DFT results

- TaVSiO7(100) (space group P213, #198): the study of adsorption in HSE06+D4 (starting from r2SCAN's structures) adsorption energy ΔE_H calculated with HSE06+D4 -2.69 eV
- Yb2C (space group P-3m1, #164): r²SCAN cell volume per atom 23.2 Å3/atom
- PbCu11Zn6AlGe5Se24 (space group P1, #1): HSE calculated Eg 0.19 eV
- ordered Mg0.8Cd0.2Te (space group I-4, #82): r2SCAN+rVV10 ρ_calc 4.19 g/cm^3, formation energy with respect to competing phases 2 meV per atom, energy of cohesion 3.02 eV atom⁻¹
- InGa3Te4 (space group P3m1): r2SCAN+rVV10 ρ_calc 5.43 g/cm^3, formation energy with respect to competing phases 17 meV per atom, energy of cohesion 3.11 eV atom⁻¹
- B2 TiTc(110): r²SCAN γ_surf 2.64 J/m^2
- HfTa3Ge4Sb3Te (space group P4mm): r²SCAN bulk modulus B 124 GPa
- NaLa7Ru3Rh4Si5 (space group Imm2, #44): r²SCAN ρ_calc 6.59 g/cm^3, formation energy with respect to competing phases 54 meV per atom, energy of cohesion 5.43 eV atom⁻¹, total density of states (TDOS) at EF 0.67 per eV per atom
- Ge2(SO3)(SeO3)3(11-20) (space group R-3, #148): r2SCAN+rVV10 γ_surf 1.00 J/m^2
- TiPt6Sn (space group P4/mmm, #123): r²SCAN bulk modulus B 234 GPa
- Nb18O19 (space group P4/mmm, #123): r2SCANh largest local moment 0.16 μ_B, μ_0M_s 0.01 T
- RbClO4 (space group P63mc, #186): G₀W₀@r2SCAN calculated Eg^QP (G₀W₀) 10.05 eV
- Hf5Pd3(0001) (space group P63/mcm, #193): r²SCAN γ_surf 1.73 J/m^2
- FeTeSe (space group P212121, #19): r²SCAN cell volume per atom 22.4 Å3/atom
- C15 HfW2 (space group Fd-3m): GGA-PBEsol calculated Eg 0.00 eV
- CsGaSe2-mC16 (space group C2/c, #15): r2SCAN+rVV10, without spin-orbit coupling, at 300 K electron density-of-states effective mass 1.41 mₑ, density of states effective mass of holes mdh 2.93 mₑ